Computed values

At the DFT (r2SCAN) level, Sn$_3$PtCa$_2$ (Fmmm) shows an E$_f$ of -0.66 eV per atom.
At the r²SCAN+rVV10 level, MgPuI6 (P-31m) shows an E$_f$ of -1.11 eV per atom.
According to DFT (r2SCAN), TiAu4 (I4/m) has an E$_f$ of -0.31 eV per atom.
At the r²SCAN+rVV10 level, AgFr$_2$SbCl$_6$ (Fm$\bar{3}$m) shows an E$_f$ of -1.57 eV per atom.
At the DFT (r2SCAN) level, GaNb$_4$Ti$_{10}$ (C2/m) shows an E$_f$ of -0.03 eV per atom.
According to DFT (r2SCAN), NiPu (Cmcm) has an E$_f$ of -0.20 eV per atom.
When FeS (P-62c) is measured, the formation enthalpy is -100 kJ/mol, or -0.5182 eV/atom (α, 298 K). At the DFT (r2SCAN) level, troilite (FeS) (P-62c) shows an E$_f$ of -0.51 eV per atom.
At the DFT (r2SCAN) level, CoU$_6$ (I4/mcm) shows an E$_f$ of 0.00 eV per atom.
At the r²SCAN+rVV10 level, ordered Ba$_{0.5}$Sr$_{0.5}$MgBi$_2$ (I4mm) shows an E$_f$ of -0.77 eV per atom.
At the r²SCAN+rVV10 level, CaLa2BiN (P4/mmm) shows an E$_f$ of -1.16 eV per atom.
At the DFT (r2SCAN) level, Sn$_8$CuLa$_4$ (Pmm2) shows an E$_f$ of -0.68 eV per atom.
At the DFT (r2SCAN) level, NbSnSe$_2$ (P$\bar{6}$m2) shows an E$_f$ of -0.76 eV per atom.
At the DFT (r2SCAN) level, Al$_9$Ni$_3$Zr$_2$ (C2/c) shows an E$_f$ of -0.56 eV per atom.
According to DFT (r2SCAN), Pt$_2$Co$_2$V (Cmcm) has an E$_f$ of -0.31 eV per atom.
According to DFT (r2SCAN), ZnIr$_5$Y$_2$B$_2$ (P4/mbm) has an E$_f$ of -0.73 eV per atom.
At the DFT (r2SCAN) level, MgPdIn3 (P21/c) shows an E$_f$ of -0.33 eV per atom.